Q: What does DFT-PBEsol give for a neutral cadmium-site vacancy (site 2 of 3) in Cd₃HgSe₃Te (P3m1) (32-atom cell, μi = μi(pure element)) (remark: doubtful)?
A: The formation energy is 2.57 eV.